an O vacancy near the interface of orthorhombic HfO2(100) on amorphous SiO2, 0.3 Å into the orthorhombic HfO2 from interface 1, total charge +2, reaction: H in the O vacancy + H on a nearby anion → the vacancy + H2
functional: HISS
remark: one path at one site in one model; an end point may not be fully relaxed; more than one step, with one saddle converged; the path dips below its end; not checked against measurements
barrier height for the reverse reaction: 0.50 eV

CHCF2 adsorbed on the Rh(100) surface
functional: rev-vdW-DF2
closest C(ads)–Rh(surf) contact: 2.03 Å
r(C–H) within the adsorbate: 1.11 Å
d(C–C) in the adsorbate: 1.48 Å
longest intra-adsorbate C-F bond length: 1.43 Å

gaseous Ti(NHMe)(NMe2)3, name: tris(dimethylamido)(methylamido)titanium
functional: B2GP-PLYP-D3(BJ)//ωB97X-D3(BJ)
remark: not checked against measurements
vertical ionisation energy (VIE): 7.44 eV
adiabatic ionization energy: 6.73 eV
adiabatic EA: 0.08 eV
vertical detachment energy (VDE) of the anion: 0.56 eV

outward diffusion of C at the Si/Ti-terminated C54-TiSi2(131) surface, axes a < b < c, 1.4 C atoms/nm², from its most stable site up to 2.15 Å deep to that on the surface
functional: r²SCAN+rVV10 + harmonic transition-state theory on rescaled rev-vdW-DF2 geometries and vibrations
remark: not checked against measurements; a host atom moved far off its site; a lower minimum on the inner side makes the barrier from there higher; the highest saddle may be that of a move along the surface; rough, as the saddle is mainly a motion of other atoms; the saddle leads to a state with a displaced host atom
decadic logarithm of the 200 °C rate coefficient in s⁻¹: 9.4
decadic logarithm of the 300 °C rate coefficient in s⁻¹: 10.0
decadic logarithm of the 400 °C rate coefficient in s⁻¹: 10.4

4H-silicon carbide, complex formed by a magnesium substitutional on silicon and a phosphorus substitutional on silicon, 4H polytype, charge -1, C1 symmetry, local vibrational mode: the 2nd highest of 2, mostly of atoms other than the defect's P, in a phonon gap
functional: r²SCAN
remark: its lab check passed, but had no case like this
¹²C→¹³C isotope shift of the harmonic frequency for one C atom 1.74 Å from the defect's P: -16.1 cm-1

second intermediate in the aqueous cleavage of the Si-Sb bond of SiF3-SbH2 (a cluster model of antimony-doped silicon) by HF, 3 further explicit waters, etchant at 1 mol/L, associative path; at this point: adduct
functional: ωB97M-V/SMD//B3LYP-D4
Wiberg bond order between the central Si and the leaving Sb: 0.80
q_IAO(central Si): 1.69 e
leaving Sb atom charge (IAO): -0.04 e
Wiberg bond order (WBO) of the new silicon–oxygen bond: 0.32

wurtzite-structure ZnS with 8.33% of its cation sites occupied by Ca, zero stress, one Zn44Ca4S48 SQS supercell, coherent switching path through the planar layered-hexagonal structure
functional: GGA-PBEsol
remark: not checked against measurements
transition-state energy for polarization switching, relative to the initial polar state: 280.6 meV per formula unit
end-point energy difference of the switching path (final minus initial) at fixed dopant arrangement: -0.2 meV per formula unit
c-axis spontaneous polarization, half the polarization change on switching: 61.1 μC/cm²

Ge dangling bond backed by two Ge atoms and one Si atom near the interface of SiO2 on Si0.25Ge0.75(001) at its own lattice constant, 0.5 Å into the Si0.25Ge0.75 from interface 2, total charge 0, reaction: Ge-H + HF → Ge-F + H2
functional: RPBE + transition-state theory with a kT/h prefactor
remark: one path at one site in one model; the products have a lower arrangement; not checked against measurements
log10 kr (s⁻¹, ZPE-corrected, T = 125 °C): 2.2
log10 kr (s⁻¹, ZPE-corrected, T = 400 °C): 6.8

a-InGaZnO (In:Ga:Zn = 2:1:2), Zn atom (bonded to 3 O; to 4 O without the defect; 1.66 Å from the defect) at an O vacancy with one H 2.1 Å away (charge -1; as H on metal; the missing O was bonded to 3 In and 1 Zn; the metals nearest to the vacant site are Zn at 1.7 Å, In at 1.7 Å, In at 2.1 Å, In at 2.6 Å and Zn at 3.6 Å)
functional: HSE06 on r²SCAN geometries
remark: such values missed their lab check; a learned potential made the glass; it may ionize in a larger cell; metals trap two of the electrons, and in HSE06 such forms are almost never as stable as charge +1
zinc-67 quadrupolar coupling C_Q: 17.0 MHz

Ge(100)-(2×1), with one SH and one H on each dimer, and every SH on the same side of the row, band of the Ge-S stretch of S bonded to Ge and Hf (mixed with the Hf-S stretch of S bonded to Ge and Hf; one mode per cell) at the reacting site after the step S-H* + HfCl4 → S-HfCl3* + HCl, 1.3 nm² cell
functional: r²SCAN+rVV10
remark: the product may have lower forms
average length of the stretching bonds: 2.241 Å
longitudinal Cartesian force constant between the bonded atoms: 9.6 eV/Å²
portion of the band attributable to the stated motion: 56 %

amorphous In-Zn oxide (In:Zn = 1:3), O atom (bonded to 1 In and 3 Zn; 2.49 Å from the defect) at an O vacancy (charge +2; the missing O was bonded to 1 In and 3 Zn; nearest metals Zn at 2.3 Å, In at 2.3 Å, Zn at 2.6 Å, Zn at 2.7 Å and Zn at 2.7 Å)
functional: r²SCAN
remark: not checked against measurements; a learned potential made the glass; without the cell's charged background, about 0.2 eV higher per unit of positive charge; with the core hole its sign may differ
initial-state O 1s binding energy relative to the average for oxygen in the defect-free film: 0.47 eV
initial-state chemical shift of the O 1s XPS binding energy from the same atom's defect-free value: 0.26 eV

gas-phase proton-transfer reaction Hf(OH)Cl3 + H2O → Hf(OH)2Cl2 + HCl
functional: CCSD(T)//ωB97X-D3(BJ)
remark: the same calculation in ωB97M-V missed its lab check on activation energies; the saddle lies below the separated products; its basis overbinds saddles with such heavy atoms, so the barrier is probably too low
Δ‡H at 298 K (singlet PES, referenced to separated reactants): 16.1 kJ mol⁻¹

short-circuited TiN(111)/Al0.67Sc0.33N(0001)/TiN(111) capacitor with a wurtzite film and Ti-terminated electrodes, 8 cation planes thick, ordered alloy with zigzag chains of the rarer cation, rock-salt TiN strained to fit the film, abrupt single-domain model, with Hf in place of all the outermost cations at its top interface, polarized away from the top interface, at the interface that the polarization points away from
functional: r²SCAN+rVV10
remark: not checked against measurements; the electrode is strained by up to 5.6%
number of contacts per unit area between film N and electrode Ti atoms: 25.3 per nm²
length of the shortest contact between nitrogen in the film and titanium in the electrode: 2.01 Å
mean contact distance d(N_film–Ti_electrode): 2.17 Å
number of contacts per unit area between film Hf and electrode Ti atoms: 43.4 per nm²
length of the shortest contact between hafnium in the film and titanium in the electrode: 2.85 Å
mean contact distance d(Hf_film–Ti_electrode): 3.38 Å

RhF6* → RhF5* + F* step on RhSi(011) with Si termination, MnP prototype, axes b < a < c, and 7.6 Cl per nm² preadsorbed, slab cell with a surface area of 1.58 nm²
functional: harmonic transition-state theory on RPBE//rev-vdW-DF2
remark: the layer rearranges into a higher form than its reference, and a lower one may exist; an adsorbed state may be short-lived; it may split as it lands; may be too fast, as any rise to the separated fragments isn't counted
log10 of the rate constant of the forward reaction in s⁻¹ at 200 °C: 9.3
log10 of the rate constant of the forward reaction in s⁻¹ at 300 °C: 9.9
log10 of the rate constant of the forward reaction in s⁻¹ at 400 °C: 10.4

amorphous Ru72Al18C10 (a-Ru72Al18C10), static configuration from a melt quench
functional: r²SCAN + Kubo-Greenwood on PBEsol geometries
remark: this method missed its lab check on glasses; some light atoms bonded to each other; a learned potential made the glass
ρ(T → 0): 135 μΩ-cm

a free-standing (100) film of 6 cation layers cut from polar orthorhombic (Pca21) HfO2, polar axis c, with 2 H2O taken up on each face per 25 Å² cell
functional: r²SCAN on r²SCAN+rVV10 geometries
remark: the same calculation in r2SCAN+rVV10 missed its lab check; the bare film is only metastable
adsorption energy per H2O relative to the bare film (negative if favorable): -1.421 eV

silicon, complex formed by gold on a lattice site and bismuth on a lattice site, charge -1, spin 1/2, about C1 symmetry, nucleus: Si with 3 Si at 2.32 Å and 1 Au at 2.35 Å, 4.13 Å from the atom with the most spin
functional: HSE
remark: rough, as it's sensitive to the k-mesh; the isotropic part lacks core polarization
²⁹Si isotropic hf coupling (Axx + Ayy + Azz)/3: 22.7 MHz
²⁹Si dipolar hyperfine coupling T (A∥ = a_iso + 2T): 0.58 MHz

a-InGaZnO4, O atom (bonded to 1 In, 1 Ga and 1 Zn; 2.68 Å from the defect) at an O vacancy with one H 2.4 Å away (charge -1; as H on metal; the missing O was bonded to 3 In and 1 Ga; the metals nearest to the vacant site are Ga at 1.4 Å, In at 1.9 Å, In at 2.1 Å, In at 2.5 Å and Ga at 3.4 Å)
functional: r²SCAN
remark: not checked against measurements; a learned potential made the glass; it may ionize in a larger cell; metals trap two of the electrons, and in HSE06 such forms are almost never as stable as charge +1; without the cell's charged background, about 0.2 eV higher per unit of positive charge; with the core hole its sign may differ
initial-state O 1s binding energy relative to the average for oxygen in the defect-free film: -0.14 eV
initial-state chemical shift of the O 1s XPS binding energy from the same atom's defect-free value: -0.19 eV

vanadium disilicide (P6_222), interstitial sulfur (S_i) diffusion, via S–Si kick-out, fastest direction in (001), S2 partial pressure 1 bar, dilute limit with compound formation ignored
functional: RPBE + harmonic transition-state theory on rescaled r²SCAN geometries and vibrations
remark: not checked against measurements; an unconverged hop may be higher; reaching this path from the most stable site may cost more
common logarithm of the permeability coefficient in atoms per metre per second at 100 °C: -52.7
common logarithm of the permeability coefficient in atoms per metre per second at 400 °C: -21.8
common logarithm of the permeability coefficient in atoms per metre per second at 800 °C: -7.4

α-Al2O3 (R-3c), La on Al's site next to Zr on Al's site, charge -1, spin 1, about C1 symmetry, nucleus: La with 8 O at 2.16 to 3.06 Å, part of the defect, 2.79 Å from the atom with the most spin
functional: DD-PBE0 on HSE06 geometries
Voronoi atomic spin population ρ: 0.280 electrons

NH3-facilitated splitting of the Si(OH)3-OB(OH)2 cluster (borosilicate glass model) at its Si-O linkage by a water molecule in aqueous medium, 3 extra explicit H2O, [etchant] = 1 M, associative pathway
functional: ωB97M-V/C-PCM//B3LYP-D4
remark: this method missed its lab check; the change with temperature is unreliable
log10 of the reaction rate per bond in 1/s from the Eyring equation at 80 °C with 1 M etchant: 2.8

bare rutile SnO2(110), ordered monolayer of the thiol C6H5F9S (R-SH → RS* + H*, R = 1H,1H,2H,2H-perfluorohexyl, H* on a surface anion), 1.86 molecules per nm², 2 per cell
functional: optB88-vdW on rev-vdW-DF2 geometries
remark: this kind of calculation missed its lab check; sensitive to the slab's thickness; such changes were mostly too negative
Φ_coated − Φ_uncoated (step in E_vac at zero band bending): -0.57 eV

ordered Mg0.75Cd0.25Te (P-43m), sodium substitutional on magnesium, atomically ordered alloy
functional: r²SCAN+rVV10
Bader charge of the Na atom in charge state -1: 0.81 e

TS for gas-phase activation of N2H4 by RuCl4 via oxidative addition to form Ru(NH2)2Cl4, singlet PES, step 1/2
functional: ωB97X-V
remark: spin-contaminated
scissile N–N bond distance: 1.43 Å
Mayer bond index of the scissile N–N bond: 1.06
r(Ru–N) for the shorter of the bonds formed in the reaction: 2.09 Å
Ru-N Mayer index, shorter of the reaction's new bonds: 0.53
internuclear distance R(Ru–N) for the longer bond formed on going from reactants to products: 2.64 Å
Mayer bond order of the longer Ru-N bond formed in the reaction: 0.12